compound; space group; case; method; remark; highest optical phonon frequency at Γ [1/cm]
Ca2GeS3; P-3m1; -; r2SCAN; without LO-TO splitting; 313
AlCoVLi; #216; +2.4% biaxial strain in the (001) plane, other dimensions held; PET-OMat-S (machine-learned potential); without LO-TO splitting; 485
Zr6C3N2; C2/m; -; PET-OMAD-S (machine-learned potential); without LO-TO splitting; 643
AlKSe2O8; #12; -; PBEsol; without LO-TO splitting; 955